Simulation summary

1. orthorhombic F8Na2TlY in Pmmm, No. 47: HSE06 computed least direct gap 5.10 eV, computed band gap with spin-orbit coupling 5.00 eV, computed least direct gap with spin-orbit coupling 5.08 eV
2. C23H38N2O in C2: r2SCAN+rVV10 shifted to the HSE06 gap refractive index at 589 nm (nearly perpendicular to the bc plane) 1.60, refractive index at 589 nm (along b) 1.64, refractive index at 589 nm (at 8° from c) 1.64